DFT results

ZnO, (F_O + Va_Zn) complex, charge +1, spin 1, about Cs symmetry, nucleus: Zn with 4 O at 1.94 to 2.01 Å, 2.01 Å from the atom with the most spin, mean of 2 alike, the higher in isotropic coupling's size of 2 such / hybrid DFT (HSE06) / ⁶⁷Zn electric quadrupole coupling e²qQ/h 17.2 MHz / quadrupole asymmetry parameter 0.31 / Voronoi atomic spin population ρ 0.005 electrons / PAW-sphere s spin population of the atom -0.005 electrons / spin-up minus spin-down p occupation in the atom's PAW sphere -0.006 electrons / d contribution to the site's PAW-sphere spin magnetisation 0.017 electrons
InGaZnO4 [P2/m, no. 10], Zn_In center, Ga and Zn ordered in rows, charge 0, spin 1/2, on the In site with 6 O at a mean 2.19 Å, about C2h symmetry, nucleus: Zn with 6 O at 2.04 to 2.29 Å, part of the defect, 2.04 Å from the atom with the most spin / hybrid DFT (HSE06) / ⁶⁷Zn electric quadrupole coupling e²qQ/h 9.05 MHz / quadrupole asymmetry parameter 0.04 / Voronoi atomic spin population ρ 0.093 electrons / PAW-sphere s spin population of the atom -0.023 electrons / spin-up minus spin-down p occupation in the atom's PAW sphere -0.019 electrons / d contribution to the site's PAW-sphere spin magnetisation 0.139 electrons